Simulation summary

| compound | space group | method | result |
|---|---|---|---|
| CoZn2Cd2MgO6 | #8 | PBE | mean bond length at the Zn site for 4-fold coordination 2.019 Å; mean bond length at the Co site for 4-fold coordination 1.974 Å |
| Mg2ZnCd5O8 | Cm | r²SCAN | mean bond length at the Zn site for 4-fold coordination 1.994 Å; mean bond length at the Cd site for 4-fold coordination 2.205 Å |
| Zn3Mg5S6SeTe | #8 | PBEsol | mean bond length at the Zn site for 4-fold coordination 2.387 Å; mean bond length at the Mg site for 4-fold coordination 2.504 Å |
| Cd3ZnTeSe2S | #8 | r²SCAN | mean bond length at the Zn site for 4-fold coordination 2.494 Å; mean bond length at the Cd site for 4-fold coordination 2.673 Å |
| CdZnO2 | Cm | PBE | mean bond length at the Zn site for 4-fold coordination 2.028 Å |
| Cd4Mg3ZnSe3Te5 | Pm | r²SCAN | mean bond length at the Zn site for 4-fold coordination 2.604 Å; mean bond length at the Mg site for 4-fold coordination 2.706 Å |
| HgZnMg2SeTe3 | #39 | PBE | mean bond length at the Zn site for 4-fold coordination 2.637 Å |
| Cd2Zn2MgO5 | #8 | PBEsol | mean bond length at the Zn site for 4-fold coordination 1.983 Å; mean bond length at the Cd site for 4-fold coordination 2.192 Å |